Simulation summary

Compound	Space group	System	Method	Calculated smallest direct gap [eV]	measured
KNbO3	Pm-3m	+2.25% shear strain between [001] and [110]	HSE03	3.017	-
Mg3CdHgSSe4	Pm	+1.2% biaxial strain in the (001) plane	HSE06@PBE	1.530	-
zinc blende ZnSe	F-43m, cubic	-	GW (G₀W₀@PBEsol)	2.045	band gap 2.8 eV (cubic)
Bi3SbSe3Te3	Cm, monoclinic	-	PBE0	0.949	-